DFT results

We ran r2SCAN on orthorhombic CuTa₅ in Cmmm, No. 65 and found that its theoretical density is 15.74 g/cm³, its mean distance to the closest neighbouring atom is 2.764 Å, its a is 4.515 Å, its unit-cell parameter b is 13.33 Å, its cell parameter along the c axis is 3.395 Å and its average distance from the Cu site to its 8 nearest neighbors is 2.795 Å.

We ran r2SCAN on orthorhombic AsNb₃Sb₃Ta in Pmm2, No. 25 and found that its theoretical density is 9.173 g/cm³, its mean distance to the closest neighbouring atom is 2.737 Å, its a is 3.628 Å, its unit-cell parameter b is 3.658 Å, its cell parameter along the c axis is 12.28 Å and its average distance from the Sb site to its 6 nearest neighbors is 2.786 Å.

We ran r2SCAN on orthorhombic Mg₃STe₂ in Imm2, No. 44 and found that its theoretical density is 3.366 g/cm³, its mean distance to the closest neighbouring atom is 2.576 Å, its a is 4.379 Å, its unit-cell parameter b is 13.19 Å, its cell parameter along the c axis is 6.153 Å and its average distance from the Mg site to its 4 nearest neighbors is 2.687 Å.

We ran r2SCAN on ScGaCu2O4 in P-6m2 (2 + 2 superlattice) and found that its theoretical density is 5.331 g/cm³, its mean distance to the closest neighbouring atom is 1.895 Å, its a is 3.099 Å, its cell parameter along the c axis is 22.90 Å, its average nearest-neighbor distance around Sc (CN = 6) is 2.087 Å and its average nearest-neighbor distance around Ga (CN = 6) is 2.034 Å.